Formula; Method; Remark; Standard reduction potential vs SHE [V]
aqueous half-reaction [RuO2(H2O)4]²⁺ + 2 H⁺ + 2 e⁻ ⇌ [RuO(H2O)5]²⁺; r2SCAN-D4/SMD//B3LYP-D4 with 12 explicit outer waters; the method's mean absolute error on like measurements is 0.30 V; 1.03
aqueous half-reaction [RuOF4(HF)] + 2 e⁻ ⇌ [RuF5(OH)]²⁻; PBE0-D3(BJ)/SMD//B3LYP-D4 with no outer waters and a literature proton hydration energy; "the same calculation in ωB97M-V/SMD missed its lab check; the method's mean absolute error on like measurements is 0.38 V"; 2.01
the aqueous half-reaction [MoOF3(OH)(H2O)]⁻ + H⁺ + e⁻ ⇌ [MoF3(OH)2(H2O)]⁻; ωB97M-V/SMD//B3LYP-D4 with 12 explicit outer waters; the method's mean absolute error on like measurements is 0.19 V; -0.21
aqueous half-reaction [FeCl(H2O)5]²⁺ + e⁻ ⇌ [FeCl(H2O)5]⁺; ωB97M-V/SMD//B3LYP-D4 with no outer waters and a literature proton hydration energy; "this method missed its lab check; the method's mean absolute error on like measurements is 0.49 V"; 1.57